Relaxed structures from a DFT study of the etch step (*Si)2SiF2 + Br(g) → (*Si)SiBrF2 + *Si• (Br• breaking the Si-Si back bond; once the site has reacted with 1 F2) on Si(111), with one F on each top Si atom

They can include metastable forms and reference structures, such as a clean host or a free molecule. Learned potentials proposed many of the starting structures, and made any amorphous part.

A slab (BrF11H9Si54, net moment 1 μB), relaxed in r2SCAN+rVV10 with the first 27 atoms held:
75
Lattice="11.531 0 0 -5.7655 9.9861 0 0 0 25" pbc="T T F"
H 1.922 1.11 6
H 5.765 1.11 6
H 9.609 1.11 6
H 0 4.438 6
H 3.844 4.438 6
H 7.687 4.438 6
H -1.922 7.767 6
H 1.922 7.767 6
H 5.766 7.767 6
Si 1.922 1.11 7.495
Si 5.765 1.11 7.495
Si 9.609 1.11 7.495
Si 0 4.438 7.495
Si 3.844 4.438 7.495
Si 7.687 4.438 7.495
Si -1.922 7.767 7.495
Si 1.922 7.767 7.495
Si 5.766 7.767 7.495
Si 0 0 8.28
Si 3.844 0 8.28
Si 7.687 0 8.28
Si -1.922 3.329 8.28
Si 1.922 3.329 8.28
Si 5.766 3.329 8.28
Si -3.844 6.657 8.28
Si 0 6.657 8.28
Si 3.844 6.657 8.28
Si 3.839 0.053 10.648
Si -1.908 3.309 10.627
Si 1.934 3.34 10.642
Si 3.837 6.64 10.638
Si 7.651 6.633 10.634
Si -0.1 6.721 10.559
Si -5.752 9.975 10.629
Si 1.944 9.984 10.629
Si 5.769 3.314 10.659
Si 1.793 5.619 11.239
Si 0.023 2.209 11.417
Si 7.705 2.209 11.438
Si -1.937 5.534 11.377
Si -3.823 8.858 11.392
Si -0.001 8.907 11.388
Si 3.862 8.858 11.417
Si 5.753 5.515 11.5
Si 3.853 2.251 11.554
F 3.251 4.827 13.423
Si 1.808 5.626 13.547
Si -1.763 5.514 13.709
Si -3.762 8.81 13.733
Si 0.094 8.807 13.726
Si 0.092 2.161 13.774
Si 7.777 2.173 13.8
Si 3.943 8.814 13.774
Si 5.963 5.472 13.88
Si 3.959 2.132 13.976
Si 9.702 1.049 14.538
Si 0.116 4.38 14.516
Si 7.923 4.401 14.546
Si -1.827 7.717 14.497
Si 2.011 7.723 14.514
Si 1.983 1.009 14.565
Si 5.9 0.978 14.578
Si 5.869 7.71 14.56
Si 4.53 4.107 15.156
F 3.381 4.956 15.878
F 9.696 1.049 16.139
F 8.074 4.442 16.138
F 0.109 4.454 16.111
F -1.848 7.714 16.098
F 1.962 7.684 16.11
F 1.794 0.823 16.151
F 5.983 0.828 16.168
F 5.861 7.793 16.159
F 5.458 3.618 16.357
Br 2.76 2.652 18.086

A slab (BrF11H9Si54, net moment 1 μB), relaxed in r2SCAN+rVV10 with the first 27 atoms held:
75
Lattice="11.531 0 0 -5.7655 9.9861 0 0 0 25" pbc="T T F"
H 1.922 1.11 6
H 5.765 1.11 6
H 9.609 1.11 6
H 0 4.438 6
H 3.844 4.438 6
H 7.687 4.438 6
H -1.922 7.767 6
H 1.922 7.767 6
H 5.766 7.767 6
Si 1.922 1.11 7.495
Si 5.765 1.11 7.495
Si 9.609 1.11 7.495
Si 0 4.438 7.495
Si 3.844 4.438 7.495
Si 7.687 4.438 7.495
Si -1.922 7.767 7.495
Si 1.922 7.767 7.495
Si 5.766 7.767 7.495
Si 0 0 8.28
Si 3.844 0 8.28
Si 7.687 0 8.28
Si -1.922 3.329 8.28
Si 1.922 3.329 8.28
Si 5.766 3.329 8.28
Si -3.844 6.657 8.28
Si 0 6.657 8.28
Si 3.844 6.657 8.28
Si -1.913 3.315 10.619
Si 5.754 3.318 10.65
Si -0.056 6.673 10.589
Si 3.826 6.651 10.629
Si 7.678 6.662 10.602
Si 1.928 9.977 10.622
Si 5.766 9.98 10.629
Si 3.835 0.066 10.669
Si 1.941 3.33 10.661
Si 0.012 2.213 11.413
Si 7.695 2.21 11.394
Si -1.948 5.536 11.379
Si 5.77 5.546 11.382
Si 1.85 5.581 11.351
Si -3.836 8.871 11.398
Si -0.013 8.88 11.368
Si 3.847 8.864 11.418
Si 3.856 2.273 11.625
Si 7.734 2.145 13.736
Si -1.899 5.483 13.716
Si 5.936 5.536 13.683
Si 1.822 5.586 13.686
Si -3.847 8.776 13.742
Si 0.013 8.761 13.697
Si 0.06 2.167 13.764
Si 3.868 8.826 13.776
F 3.272 4.857 13.929
Si 3.928 2.074 14.111
Si 9.663 1.063 14.521
Si -0.003 4.383 14.524
Si 7.74 4.353 14.506
Si -1.913 7.688 14.498
Si 1.935 7.739 14.531
Si 5.77 7.678 14.531
Si 5.913 0.917 14.553
Si 1.909 0.961 14.575
F 6.232 0.731 16.115
F 9.644 1.093 16.122
Si 3.822 3.442 16.059
F -0.202 4.443 16.11
F 7.749 4.374 16.106
F -1.89 7.72 16.1
F 5.784 7.685 16.131
F 1.901 7.752 16.132
F 1.675 0.869 16.162
F 2.369 4.066 16.231
F 4.822 4.669 16.177
Br 4.147 2.199 17.82

A slab (BrF11H9Si54, net moment 1 μB), relaxed in r2SCAN+rVV10 with the first 27 atoms held:
75
Lattice="11.531 0 0 -5.7655 9.9861 0 0 0 25" pbc="T T F"
H 1.922 1.11 6
H 5.765 1.11 6
H 9.609 1.11 6
H 0 4.438 6
H 3.844 4.438 6
H 7.687 4.438 6
H -1.922 7.767 6
H 1.922 7.767 6
H 5.766 7.767 6
Si 1.922 1.11 7.495
Si 5.765 1.11 7.495
Si 9.609 1.11 7.495
Si 0 4.438 7.495
Si 3.844 4.438 7.495
Si 7.687 4.438 7.495
Si -1.922 7.767 7.495
Si 1.922 7.767 7.495
Si 5.766 7.767 7.495
Si 0 0 8.28
Si 3.844 0 8.28
Si 7.687 0 8.28
Si -1.922 3.329 8.28
Si 1.922 3.329 8.28
Si 5.766 3.329 8.28
Si -3.844 6.657 8.28
Si 0 6.657 8.28
Si 3.844 6.657 8.28
Si 9.615 3.314 10.617
Si 3.836 6.645 10.635
Si -0.04 6.679 10.594
Si 7.674 6.657 10.6
Si 1.928 9.977 10.623
Si 5.764 9.982 10.627
Si 3.842 0.066 10.664
Si 1.929 3.335 10.657
Si 5.758 3.327 10.651
Si 0.006 2.214 11.418
Si 7.693 2.209 11.397
Si -1.941 5.54 11.354
Si 5.775 5.545 11.422
Si 1.861 5.578 11.374
Si -3.833 8.87 11.37
Si -0.01 8.885 11.386
Si 3.847 8.862 11.414
Si 3.849 2.281 11.595
Si 7.73 2.142 13.741
Si -1.899 5.49 13.68
Si 5.905 5.51 13.746
Si 1.805 5.584 13.716
Si -3.841 8.76 13.699
Si 0.016 8.773 13.723
Si 0.051 2.167 13.77
Si 3.868 8.822 13.771
Si 3.911 2.065 14.047
F 3.223 4.837 14.051
Si 1.901 0.933 14.538
Si 9.658 1.055 14.522
Si -0.03 4.386 14.528
Si 7.764 4.353 14.501
Si -1.916 7.684 14.487
Si 1.937 7.743 14.542
Si 5.78 7.689 14.519
Si 5.889 0.943 14.555
F 1.699 0.797 16.125
F 6.108 0.855 16.141
F 9.634 1.076 16.123
Si 3.684 3.224 16.11
F 7.889 4.373 16.098
F -0.273 4.484 16.106
F -1.927 7.693 16.088
F 1.919 7.768 16.143
F 5.841 7.787 16.118
F 2.162 3.665 16.254
Br 4.853 4.915 16.878
F 3.896 2.061 17.156

A slab (BrF11H9Si54, net moment 1 μB), relaxed in r2SCAN+rVV10 with the first 27 atoms held:
75
Lattice="11.531 0 0 -5.7655 9.9861 0 0 0 25" pbc="T T F"
H 1.922 1.11 6
H 5.766 1.11 6
H 9.609 1.11 6
H 0 4.438 6
H 3.844 4.438 6
H 7.687 4.438 6
H -1.922 7.767 6
H 1.922 7.767 6
H 5.766 7.767 6
Si 1.922 1.11 7.495
Si 5.766 1.11 7.495
Si 9.609 1.11 7.495
Si 0 4.438 7.495
Si 3.844 4.438 7.495
Si 7.687 4.438 7.495
Si -1.922 7.767 7.495
Si 1.922 7.767 7.495
Si 5.766 7.767 7.495
Si 0 0 8.28
Si 3.844 0 8.28
Si 7.687 0 8.28
Si -1.922 3.329 8.28
Si 1.922 3.329 8.28
Si 5.766 3.329 8.28
Si -3.844 6.658 8.28
Si 0 6.658 8.28
Si 3.844 6.658 8.28
Si 0.005 0.003 10.629
Si 3.834 0.006 10.602
Si 7.703 -0.001 10.619
Si -1.911 3.328 10.622
Si 1.919 3.347 10.628
Si -0.042 6.698 10.59
Si 5.769 3.345 10.65
Si 3.852 6.64 10.661
Si 7.625 6.632 10.67
Si 0.012 2.223 11.417
Si 3.847 2.216 11.382
Si 7.699 2.217 11.394
Si -1.932 5.558 11.368
Si 1.857 5.594 11.351
Si -3.836 8.873 11.398
Si -0.003 8.906 11.379
Si 3.854 8.87 11.413
Si 5.725 5.511 11.625
Si 3.938 2.076 13.683
Si 7.775 2.216 13.735
Si -1.815 5.595 13.697
Si 1.839 5.616 13.686
Si -3.758 8.93 13.741
Si 0.067 8.889 13.716
Si 0.056 2.224 13.775
Si 3.918 8.851 13.763
F 3.195 4.725 13.929
Si 5.934 5.549 14.112
Si 5.865 1.107 14.506
Si 9.676 1.087 14.52
Si 2.001 1.151 14.531
Si 0.03 4.441 14.531
Si -1.849 7.799 14.497
Si 1.968 7.797 14.524
Si 7.928 4.407 14.553
Si 5.888 7.855 14.575
F 2.001 1.136 16.13
F 5.853 1.087 16.105
F 9.641 1.089 16.121
F 8.247 4.223 16.115
F 0.003 4.464 16.132
Si 4.698 4.957 16.061
F -1.865 7.763 16.099
F 1.817 7.939 16.109
F 4.138 3.476 16.18
F 3.429 5.9 16.232
F 5.851 8.104 16.161
Br 5.937 5.302 17.821

A slab (BrF11H9Si54, net moment 1 μB), relaxed in r2SCAN+rVV10 with the first 27 atoms held:
75
Lattice="11.531 0 0 -5.7655 9.9861 0 0 0 27.5" pbc="T T F"
H 1.922 1.11 6
H 5.765 1.11 6
H 9.609 1.11 6
H 0 4.438 6
H 3.844 4.438 6
H 7.687 4.438 6
H -1.922 7.767 6
H 1.922 7.767 6
H 5.766 7.767 6
Si 1.922 1.11 7.495
Si 5.765 1.11 7.495
Si 9.609 1.11 7.495
Si 0 4.438 7.495
Si 3.844 4.438 7.495
Si 7.687 4.438 7.495
Si -1.922 7.767 7.495
Si 1.922 7.767 7.495
Si 5.766 7.767 7.495
Si 0 0 8.28
Si 3.844 0 8.28
Si 7.687 0 8.28
Si -1.922 3.329 8.28
Si 1.922 3.329 8.28
Si 5.766 3.329 8.28
Si -3.844 6.657 8.28
Si 0 6.657 8.28
Si 3.844 6.657 8.28
Si 3.839 0.054 10.648
Si -1.908 3.308 10.628
Si 1.934 3.34 10.642
Si 3.836 6.64 10.637
Si 7.651 6.633 10.634
Si -0.1 6.722 10.559
Si -5.752 9.975 10.63
Si 1.944 9.984 10.629
Si 5.768 3.314 10.659
Si 1.793 5.619 11.238
Si 0.024 2.209 11.417
Si 7.706 2.209 11.438
Si -1.936 5.534 11.377
Si -3.822 8.858 11.391
Si -0.001 8.907 11.389
Si 3.862 8.858 11.418
Si 5.754 5.515 11.498
Si 3.853 2.252 11.556
F 3.252 4.829 13.42
Si 1.808 5.627 13.546
Si -1.761 5.514 13.708
Si -3.762 8.811 13.731
Si 0.094 8.809 13.727
Si 0.093 2.16 13.776
Si 7.778 2.173 13.8
Si 3.943 8.813 13.776
Si 5.966 5.472 13.877
Si 3.957 2.134 13.98
Si 9.701 1.048 14.539
Si 0.117 4.379 14.516
Si 7.925 4.401 14.545
Si -1.827 7.718 14.497
Si 2.009 7.723 14.515
Si 1.982 1.007 14.57
Si 5.9 0.98 14.579
Si 5.871 7.709 14.559
Si 4.532 4.11 15.156
F 3.39 4.971 15.875
F 9.698 1.052 16.14
F 8.075 4.442 16.137
F 0.107 4.454 16.111
F -1.85 7.714 16.097
F 1.959 7.68 16.111
F 1.789 0.807 16.153
F 5.986 0.829 16.169
F 5.865 7.791 16.158
F 5.46 3.623 16.357
Br 2.746 2.679 18.041

A slab (BrF11H9Si54, net moment 1 μB), relaxed in r2SCAN+rVV10 with the first 27 atoms held:
75
Lattice="11.531 0 0 -5.7655 9.9861 0 0 0 27.5" pbc="T T F"
H 1.922 1.11 6
H 5.766 1.11 6
H 9.609 1.11 6
H 0 4.438 6
H 3.844 4.438 6
H 7.687 4.438 6
H -1.922 7.767 6
H 1.922 7.767 6
H 5.766 7.767 6
Si 1.922 1.11 7.495
Si 5.766 1.11 7.495
Si 9.609 1.11 7.495
Si 0 4.438 7.495
Si 3.844 4.438 7.495
Si 7.687 4.438 7.495
Si -1.922 7.767 7.495
Si 1.922 7.767 7.495
Si 5.766 7.767 7.495
Si 0 0 8.28
Si 3.844 0 8.28
Si 7.687 0 8.28
Si -1.922 3.329 8.28
Si 1.922 3.329 8.28
Si 5.766 3.329 8.28
Si -3.844 6.658 8.28
Si 0 6.658 8.28
Si 3.844 6.658 8.28
Si 0.005 0.003 10.629
Si 3.834 0.006 10.602
Si 7.703 -0.001 10.619
Si -1.911 3.328 10.622
Si 1.919 3.347 10.628
Si -0.042 6.698 10.59
Si 5.769 3.345 10.65
Si 3.852 6.64 10.661
Si 7.625 6.632 10.67
Si 0.012 2.223 11.417
Si 3.847 2.216 11.382
Si 7.699 2.217 11.394
Si -1.932 5.558 11.368
Si 1.857 5.594 11.351
Si -3.836 8.873 11.398
Si -0.003 8.906 11.379
Si 3.854 8.87 11.413
Si 5.725 5.511 11.625
Si 3.938 2.076 13.683
Si 7.775 2.216 13.735
Si -1.815 5.595 13.697
Si 1.839 5.616 13.686
Si -3.758 8.93 13.741
Si 0.067 8.889 13.716
Si 0.056 2.224 13.775
Si 3.918 8.851 13.763
F 3.195 4.725 13.929
Si 5.934 5.549 14.112
Si 5.865 1.107 14.506
Si 9.676 1.087 14.52
Si 2.001 1.151 14.531
Si 0.031 4.441 14.531
Si -1.849 7.799 14.497
Si 1.968 7.797 14.524
Si 7.928 4.407 14.553
Si 5.888 7.854 14.575
F 2.001 1.135 16.13
F 5.853 1.087 16.105
F 9.641 1.089 16.121
F 8.247 4.223 16.115
F 0.003 4.464 16.132
Si 4.698 4.957 16.061
F -1.865 7.763 16.099
F 1.817 7.939 16.109
F 4.139 3.476 16.18
F 3.429 5.9 16.232
F 5.851 8.104 16.161
Br 5.937 5.302 17.821

A slab (BrF11H9Si54, net moment 1 μB), relaxed in r2SCAN+rVV10 with the first 27 atoms held:
75
Lattice="11.531 0 0 -5.7655 9.9861 0 0 0 27.5" pbc="T T F"
H 1.922 1.11 6
H 5.765 1.11 6
H 9.609 1.11 6
H 0 4.438 6
H 3.844 4.438 6
H 7.687 4.438 6
H -1.922 7.767 6
H 1.922 7.767 6
H 5.766 7.767 6
Si 1.922 1.11 7.495
Si 5.765 1.11 7.495
Si 9.609 1.11 7.495
Si 0 4.438 7.495
Si 3.844 4.438 7.495
Si 7.687 4.438 7.495
Si -1.922 7.767 7.495
Si 1.922 7.767 7.495
Si 5.766 7.767 7.495
Si 0 0 8.28
Si 3.844 0 8.28
Si 7.687 0 8.28
Si -1.922 3.329 8.28
Si 1.922 3.329 8.28
Si 5.766 3.329 8.28
Si -3.844 6.657 8.28
Si 0 6.657 8.28
Si 3.844 6.657 8.28
Si -1.913 3.315 10.619
Si 5.754 3.318 10.65
Si -0.056 6.673 10.589
Si 3.826 6.651 10.629
Si 7.678 6.663 10.602
Si 1.928 9.977 10.622
Si 5.766 9.98 10.629
Si 3.835 0.066 10.669
Si 1.941 3.33 10.661
Si 0.012 2.213 11.413
Si 7.695 2.21 11.394
Si -1.948 5.536 11.379
Si 5.77 5.546 11.382
Si 1.85 5.581 11.351
Si -3.836 8.872 11.398
Si -0.013 8.88 11.368
Si 3.847 8.864 11.418
Si 3.856 2.273 11.625
Si 7.734 2.145 13.735
Si -1.9 5.483 13.716
Si 5.936 5.536 13.683
Si 1.821 5.586 13.686
Si -3.847 8.776 13.742
Si 0.013 8.761 13.697
Si 0.06 2.167 13.764
Si 3.868 8.826 13.776
F 3.271 4.857 13.929
Si 3.928 2.074 14.111
Si 9.663 1.063 14.521
Si -0.003 4.383 14.524
Si 7.74 4.353 14.506
Si -1.913 7.688 14.498
Si 1.935 7.739 14.531
Si 5.77 7.678 14.531
Si 5.914 0.917 14.553
Si 1.909 0.961 14.575
F 6.232 0.731 16.115
F 9.644 1.093 16.122
Si 3.822 3.442 16.059
F -0.203 4.444 16.11
F 7.748 4.374 16.106
F -1.89 7.72 16.1
F 5.785 7.685 16.131
F 1.901 7.752 16.132
F 1.676 0.869 16.162
F 2.368 4.064 16.231
F 4.82 4.671 16.177
Br 4.149 2.2 17.821

A slab (BrF11H9Si54, net moment 1 μB), relaxed in r2SCAN+rVV10 with the first 27 atoms held:
75
Lattice="11.531 0 0 -5.7655 9.9861 0 0 0 27.5" pbc="T T F"
H 1.922 1.11 6
H 5.765 1.11 6
H 9.609 1.11 6
H 0 4.438 6
H 3.844 4.438 6
H 7.687 4.438 6
H -1.922 7.767 6
H 1.922 7.767 6
H 5.766 7.767 6
Si 1.922 1.11 7.495
Si 5.765 1.11 7.495
Si 9.609 1.11 7.495
Si 0 4.438 7.495
Si 3.844 4.438 7.495
Si 7.687 4.438 7.495
Si -1.922 7.767 7.495
Si 1.922 7.767 7.495
Si 5.766 7.767 7.495
Si 0 0 8.28
Si 3.844 0 8.28
Si 7.687 0 8.28
Si -1.922 3.329 8.28
Si 1.922 3.329 8.28
Si 5.766 3.329 8.28
Si -3.844 6.657 8.28
Si 0 6.657 8.28
Si 3.844 6.657 8.28
Si 9.615 3.314 10.617
Si 3.836 6.645 10.635
Si -0.04 6.679 10.594
Si 7.674 6.657 10.6
Si 1.928 9.977 10.623
Si 5.764 9.982 10.627
Si 3.842 0.066 10.664
Si 1.929 3.335 10.657
Si 5.758 3.327 10.651
Si 0.006 2.214 11.417
Si 7.693 2.209 11.397
Si -1.941 5.54 11.354
Si 5.775 5.545 11.422
Si 1.861 5.578 11.374
Si -3.833 8.87 11.37
Si -0.01 8.885 11.386
Si 3.847 8.862 11.414
Si 3.848 2.281 11.595
Si 7.73 2.143 13.741
Si -1.898 5.491 13.68
Si 5.906 5.509 13.746
Si 1.806 5.584 13.717
Si -3.842 8.76 13.699
Si 0.015 8.774 13.723
Si 0.05 2.166 13.77
Si 3.867 8.822 13.771
Si 3.91 2.065 14.047
F 3.225 4.84 14.052
Si 1.9 0.933 14.538
Si 9.657 1.055 14.522
Si -0.029 4.386 14.528
Si 7.765 4.353 14.501
Si -1.916 7.684 14.487
Si 1.936 7.744 14.542
Si 5.78 7.689 14.519
Si 5.888 0.944 14.555
F 1.697 0.798 16.124
F 6.108 0.857 16.141
F 9.634 1.076 16.123
Si 3.684 3.224 16.111
F 7.892 4.374 16.097
F -0.273 4.483 16.106
F -1.927 7.693 16.088
F 1.918 7.769 16.143
F 5.84 7.786 16.118
F 2.163 3.668 16.255
Br 4.858 4.911 16.879
F 3.893 2.06 17.155
